Calculated properties

ωB97M-V//r2SCAN+rVV10 run on bare InAs(110) surface, etch step (*As)(*AsCl)(*Cl)2InCl → the surface without it + InCl3(g) (InCl3 leaving; once the site has reacted with 3 Cl2), 1.57 nm² cell (remark: not checked against measurements; the products lie above the transition state; the saddle covers only part of the step) finished: E_act = 0.70 eV, overall activation energy with desorption included, taken as the largest climb from any state to a later one = 1.79 eV
RPBE//r2SCAN+rVV10 run on clean Ge(111)-2×2 with adatoms, reaction AsH2C(CH3)3(g) → AsHC(CH3)3* + H* (dissociative adsorption; AsHC(CH3)3 goes to the Ge rest atom and H to the Ge adatom) at an adatom and the nearest rest atom (bare Ge and bare Ge), 1.66 nm² cell (remark: r2SCAN+rVV10 missed its lab check on barriers) finished: Ea from the adsorbed state = 0.17 eV, apparent barrier referenced to separated reactants = 0.59 eV, reverse activation barrier Ea(rev) = 0.75 eV, overall energy barrier (largest rise from any state to a later one) = 0.59 eV
HSE06-D3(BJ)//r2SCAN+rVV10 run on H-terminated Si(111), reaction Ga(CH3)3(g) + H* → Ga(CH3)2* + CH4(g) (exchange with a surface group; the two bonds swap partners) at a surface Si atom, 1.15 nm² cell (remark: not checked against measurements) finished: Ea from the adsorbed state = 1.17 eV, apparent barrier referenced to separated reactants = 0.67 eV, Ea,rev (from adsorbed products) = 1.89 eV, overall reaction barrier, maximum energy rise from any state to a subsequent state, including product desorption = 1.17 eV
rev-vdW-DF2//r2SCAN+rVV10 run on five-coordinate site of α-AlF3(01-12), ligand transfer F* + HBr → Br* + HF, which hands Br to a top Al atom (originally bonded to 5 F), 1.92 nm² cell (remark: r2SCAN+rVV10 missed its lab check on barriers; no saddle was found; the ligand ends on another atom) finished: Ea from the adsorbed state = 1.23 eV
RPBE//r2SCAN+rVV10 run on α-cristobalite SiO2(101) with 4.9 single silanols per nm², reaction Si-O-H* + SiH3(NiPr2) → Si-O-SiH3* + HNiPr2 (next cycle's ligand exchange; following O-H* + SiCl4 → O-SiCl3* + HCl and then O-SiCl3* + H2O → O-SiCl2(OH)* + HCl and then O-SiCl2(OH)* + H2O → O-SiCl(OH)2* + HCl and then O-SiCl(OH)2* + H2O → O-Si(OH)3* + HCl; the grafted Si is bonded to one O of the surface), 1.63 nm² cell (remark: r2SCAN+rVV10 missed its lab check on barriers; a higher saddle may lie on the way; a lower path may exist; the saddle covers only part of the step) finished: activation energy Ea measured from the adsorbed state = 0.21 eV, E(TS) − E(separated reactants) = 0.54 eV, effective barrier with desorption included (largest climb from any state to a later one along the reaction path) = 0.54 eV
RPBE//r2SCAN+rVV10 run on β-Si3N4(0001) slab covered with 6.0 F/nm² and 6.0 NH/nm², etch step (*N)2SiF2 + FNO(g) → (*N)SiF3 + *N(NO) (FNO breaking the Si-N back bond; once the site has reacted with 1 HF; the site also has a dative bond to *NH2), 1.50 nm² cell (remark: r2SCAN+rVV10 missed its lab check on barriers; a lower path may exist) finished: Ea (from the adsorbed state) = 1.21 eV, ΔE‡ measured from the separated reactants = 1.23 eV, backward barrier = -0.07 eV, overall energy barrier (largest rise from any state to a later one) = 1.30 eV
HSE06-D3(BJ)//r2SCAN+rVV10 run on clean InP(110) surface, reaction Bi(CH3)3(g) → Bi(CH3)2* + CH3* (dissociative adsorption; Bi(CH3)2 goes to the P atom and CH3 to the In atom) at two bonded surface atoms (bare In and bare P), 1.47 nm² cell (remark: r2SCAN+rVV10 missed its lab check on barriers) finished: activation energy Ea measured from the adsorbed state = 1.39 eV, E(TS) − E(separated reactants) = 0.23 eV, reverse activation barrier Ea,r = 2.00 eV
r2SCAN+rVV10 run on otherwise Cl-passivated Ge(001)-2×1 surface, reaction CH3* + H* → CH4(g) (recombinative desorption) at the two atoms of one dimer (Ge-CH3 and Sn-H), 2.56 nm² cell (remark: this method missed its lab check on barriers; the surface rearranged as it relaxed) finished: E_act = 1.92 eV, Ea,rev (from adsorbed products) = 1.46 eV
rev-vdW-DF2//r2SCAN+rVV10 run on clean (111) surface of Al, reaction Cl* + H* → HCl (ligand's removal by adsorbed hydrogen; following HCl → Cl* + H*), 1.10 nm² cell (remark: not checked against measurements) finished: E_act = 1.16 eV, Ea,rev (from adsorbed products) = 0.20 eV
rev-vdW-DF2 on r2SCAN+rVV10 geometries run on a-Ga2O3, reaction Ga-O + NH3 → Ga-NH2 + H-O of one molecule with one Ga-O bond, at one 1.79 Å bond picked for a low transition state and for a low product, with the attacked Ga bonded to 4 O, and the leaving O to 2 Ga at an angle of 103° to the bond (remark: barely checked against measurements; a learned potential made the glass; other bonds change too; probably about 0.2 eV too low, to judge by coupled cluster on molecules; the search is unsure in glasses with a metal; the attacked bond doesn't fully break) finished: transition-state energy above the molecule's lowest state beside the bond = 0.91 eV
r2SCAN+rVV10 run on a-Nb2O5, reaction Nb-O + NH3 → Nb-NH2 + H-O of one molecule with one Nb-O bond, at one 1.86 Å bond picked for a low product, with the attacked Nb bonded to 5 O, and the leaving O to 2 Nb at an angle of 110° to the bond (remark: barely checked against measurements; a learned potential made the glass; other bonds change too; probably about 0.2 eV too low, to judge by coupled cluster on molecules; the search is unsure in glasses with a metal; the attacked bond doesn't fully break) finished: transition-state energy above the molecule's lowest state beside the bond = 1.11 eV
rev-vdW-DF2//r2SCAN+rVV10 run on bare (1-102)-oriented α-Al2O3 surface, etch step PF3(g) → F (on 1 Al) + PF2 (on 2 Al and 1 O) (PF3 breaking its P-F bond), 1.22 nm² cell (remark: not checked against measurements; the path starts from an adduct; the saddle covers only a later part of the step) finished: kinetic barrier from the starting point of the reaction pathway = 0.00 eV, ΔE‡ measured from the separated reactants = -1.80 eV
RPBE//r2SCAN+rVV10 run on clean Si0.75Ge0.25(001)-2×1, strained to the lattice of Si (−1.0%), reaction Se (adatom) + Si (top layer) → Se (top layer) + Si (adatom) (an adatom's exchange into the top layer), 2.36 nm² cell (remark: not checked against measurements; a bare dimer is flat rather than buckled in some state; one random arrangement of the alloy) finished: forward activation energy, maximum minimum-to-transition-state rise = 1.66 eV, reverse activation energy, taken as the largest rise from a minimum to a saddle point = 1.32 eV
RPBE//r2SCAN+rVV10 run on otherwise H-covered diamond(111), reaction SiH3* → SiH2* + H* (decomposition of an adsorbed fragment; the group's H moves to a surface C atom that is two bonds from its site) at two neighbouring top atoms (C-SiH3 and bare C), 0.88 nm² cell (remark: r2SCAN+rVV10 missed its lab check on barriers) finished: barrier height ΔE‡ = 0.47 eV, reverse activation barrier Ea,r = 0.87 eV
HSE06-D3(BJ)//r2SCAN+rVV10 run on hydroxylated monoclinic-phase ZrO2 (-111), bridging OH site density 4.5 per nm², reaction O-H* + SiH2Cl2 → O-SiH2Cl* + HCl (first ligand exchange), 1.33 nm² cell (remark: r2SCAN+rVV10 missed its lab check on barriers; a higher saddle may lie on the way; the saddle covers only part of the step) finished: Ea from the adsorbed state = 0.70 eV, apparent barrier referenced to separated reactants = -1.48 eV, overall reaction barrier, maximum energy rise from any state to a subsequent state, including product desorption = 1.61 eV
ωB97M-V//r2SCAN+rVV10 run on H-passivated InN(0001), except at the reaction site, reaction CH3* + H* → CH2* + H2(g) (elimination from an adsorbed fragment; the group's H leaves with the other site's H) at two neighbouring top atoms (In-CH3 and In-H), H on three top atoms in four, 1.30 nm² cell (remark: not checked against measurements) finished: E_act = 2.49 eV, Ea,rev (from adsorbed products) = 0.90 eV
ωB97M-V//r2SCAN+rVV10 run on otherwise bare InSb(110), reaction AsH2C(CH3)3(g) + CH3* → AsHC(CH3)3* + CH4(g) (exchange with a surface group; the molecule's H atom bonds to the surface group's C atom, and the rest of the molecule stays on the surface) at a surface In atom, a neighbouring Sb bears H, 1.80 nm² cell (remark: not checked against measurements) finished: Ea from the adsorbed state = 1.39 eV, apparent barrier referenced to separated reactants = 0.38 eV, Ea,rev (from adsorbed products) = 1.58 eV
HSE06-D3(BJ)//r2SCAN+rVV10 run on clean In2O3(111), bixbyite (D5_3) structure, ligand transfer O* + SOBr2 → O-SOBr* + Br*, which hands Br to a top In atom (originally bonded to 5 O), 1.78 nm² cell (remark: not checked against measurements; the barrier may be largely the molecule's release from another site) finished: Ea from the adsorbed state = 0.53 eV, energy of the TS referenced to the separated reactants = -0.62 eV, barrier height for the reverse reaction = 1.32 eV
r2SCAN+rVV10 run on bare GaP(110) surface, etch step *Ga + *PH2 + HCl(g) → *Ga-Cl + PH3(g) (HCl turning PH2 into PH3; once the site has reacted with 2 HCl), 1.25 nm² cell (remark: not checked against measurements; a lower path may exist; the saddle may be that of another motion) finished: Ea from the adsorbed state = 0.77 eV, energy of the TS referenced to the separated reactants = 0.36 eV, reverse barrier (from the adsorbed state) = 0.81 eV
rev-vdW-DF2//r2SCAN+rVV10 run on (100)-oriented β-ZrF4 surface, ligand transfer F* + Al(C2H5)3 → C2H5* + AlF(C2H5)2, which hands C2H5 to a top Zr atom (originally bonded to 6 F), 1.54 nm² cell (remark: r2SCAN+rVV10 missed its lab check on barriers; a higher saddle may lie on the way; a lower path may exist) finished: Ea from the adsorbed state = 0.09 eV, energy of the TS referenced to the separated reactants = -0.53 eV, reverse activation barrier relative to the adsorbed products = 0.85 eV
HSE06-D3(BJ)//r2SCAN+rVV10 run on (2×1)-reconstructed Si0.5Ge0.5(100) surface with each dimer atom terminated by one hydrogen atom, etch step (*Ge)(*Si)SiF2 + HF(g) + H2O(g) → (*Ge)SiF3 + *SiH + H2O(g) (HF breaking the Si-Si back bond, with H2O as the proton's relay; once the site has reacted with 1 HF), at the Si that starts bonded to F at 1.60, F at 1.61, Si at 2.35 and Ge at 2.39 Å, whose 2.35 Å bond breaks, 1.22 nm² cell (remark: r2SCAN+rVV10 missed its lab check on barriers; a lower path may exist; one random arrangement of the alloy) finished: Ea (from the adsorbed state) = 1.36 eV, ΔE‡ measured from the separated reactants = 0.62 eV, Ea,rev (from adsorbed products) = 1.80 eV
rev-vdW-DF2//r2SCAN+rVV10 run on hydroxylated m-HfO2(-111) surface with 2.3 nm⁻² terminal OH, 2.3 nm⁻² bridging OH and 2.3 nm⁻² H2O, reaction O-H* + HfCl4 → O-HfCl3* + HCl (first ligand exchange), 1.31 nm² cell (remark: r2SCAN+rVV10 missed its lab check on barriers; a higher saddle may lie on the way; other bonds change too; the products lie above the transition state; the saddle covers only part of the step; the saddle may be that of another motion) finished: activation energy Ea measured from the adsorbed state = 0.68 eV, E(TS) − E(separated reactants) = -1.69 eV
ωB97M-V//r2SCAN+rVV10 run on GaN(10-10), clean except for one Sc in the nearest like top site not bonded to the site, reaction CH3* + H* → CH4(g) (recombinative desorption) at two bonded surface atoms (Ga-CH3 and N-H), 1.32 nm² cell (remark: r2SCAN+rVV10 missed its lab check on barriers) finished: E_act = 2.65 eV, Ea,rev (from adsorbed products) = 1.38 eV
ωB97M-V//r2SCAN+rVV10 run on H-passivated AlN(0001), except at the reaction site, reaction In(CH3)3(g) + NH2* → NH(In(CH3)2)* + CH4(g) (exchange with a surface group; the two bonds swap partners) at a surface Al atom, H on three top atoms in four, a neighbouring Al bears H, 1.00 nm² cell (remark: not checked against measurements; a lower path may exist; other bonds change too; the surface rearranged as it relaxed) finished: reaction barrier referenced to the starting point of the path = 2.40 eV, apparent barrier referenced to separated reactants = 0.40 eV, Ea,rev (from adsorbed products) = 2.74 eV